With DFT-r2SCAN, we obtain for La3CoGe [P21/m] a number of 4s electrons per germanium atom in filled states of 1.4, a mean energy of the filled germanium 4s states measured from the Fermi level of -8.20 eV, a number of 4p electrons per germanium atom in filled states of 2.9 and a mean energy of the filled germanium 4p states measured from the Fermi level of -2.08 eV.

With r²SCAN+rVV10, we obtain for C16H8Cl2Cu2N4O2 [P-1] a number of 3d electrons per copper atom in filled states of 9.7, a barycentre of the filled part of the Cu 3d band referenced to the valence band edge Ev of -1.00 eV, a number of 2p electrons per carbon atom in filled states of 2.4, a barycentre of the filled part of the C 2p band referenced to the valence band edge Ev of -6.39 eV, a number of 2p electrons per oxygen atom in filled states of 4.6 and a barycentre of the filled part of the O 2p band referenced to the valence band edge Ev of -4.71 eV.

With DFT-r2SCAN, we obtain for La2MgIrO6 [#148] a number of 2p electrons per oxygen atom in filled states of 4.9 and a mean energy of the filled oxygen 2p states measured from the Fermi level of -3.96 eV.

With r²SCAN+rVV10, we obtain for KGeBr3 [P21/m] a number of 3p electrons per potassium atom in filled states of 6.0, a barycentre of the filled part of the K 3p band referenced to the valence band edge Ev of -12.49 eV, a number of 4s electrons per germanium atom in filled states of 1.8, a barycentre of the filled part of the Ge 4s band referenced to the valence band edge Ev of -5.82 eV, a number of 4p electrons per germanium atom in filled states of 1.8 and a number of 4p electrons per bromine atom in filled states of 5.4.

With DFT-r2SCAN, we obtain for La2ScNiRh2Sn3 [#38] a number of 3d electrons per nickel atom in filled states of 8.9, a mean energy of the filled nickel 3d states measured from the Fermi level of -1.87 eV, a number of 4d electrons per rhodium atom in filled states of 8.4, a mean energy of the filled rhodium 4d states measured from the Fermi level of -2.21 eV, a number of 5s electrons per tin atom in filled states of 1.4 and a mean energy of the filled tin 5s states measured from the Fermi level of -7.58 eV.

Calculations on MnAuZn2 [#139] with DFT-r2SCAN yield a number of 3d electrons per manganese atom in filled states of 5.7, a mean energy of the filled manganese 3d states measured from the Fermi level of -3.50 eV, a number of 5d electrons per gold atom in filled states of 9.7, a mean energy of the filled gold 5d states measured from the Fermi level of -5.53 eV, a number of 3d electrons per zinc atom in filled states of 10 and a mean energy of the filled zinc 3d states measured from the Fermi level of -7.95 eV.

Calculations on Ti2Ta2Mo [#12] with DFT-r2SCAN yield a number of 3d electrons per titanium atom in filled states of 2.8, a mean energy of the filled titanium 3d states measured from the Fermi level of -1.29 eV, a number of 5d electrons per tantalum atom in filled states of 4.0, a mean energy of the filled tantalum 5d states measured from the Fermi level of -1.81 eV, a number of 4d electrons per molybdenum atom in filled states of 5.5 and a mean energy of the filled molybdenum 4d states measured from the Fermi level of -1.92 eV.

With DFT-r2SCAN, we obtain for Ca2Rh2O7 [#227] a number of 4d electrons per rhodium atom in filled states of 6.7, a mean energy of the filled rhodium 4d states measured from the Fermi level of -3.94 eV, a number of 2p electrons per oxygen atom in filled states of 4.9 and a mean energy of the filled oxygen 2p states measured from the Fermi level of -2.83 eV.